Computed values

According to LAK on r2SCAN geometries, an H on metal at an O vacancy holding two H (charge 0) in amorphous 2:1:2 indium-gallium-zinc oxide (remark: such values missed their lab check, which had only other elements; a learned potential made the glass; some sites include a lasting rearrangement of the glass) has a mean abs(C_Q) for ²H over 14 sites of 0.062 MHz, an unsigned quadrupolar coupling C_Q of the ²H nucleus, lowest value among 14 sites of 0.028 MHz, a ²H C_Q magnitude (max. of 14 sites) of 0.090 MHz and a standard deviation (1σ) of the magnitude of the ²H quadrupolar coupling constant C_Q over 14 sites of 0.016 MHz.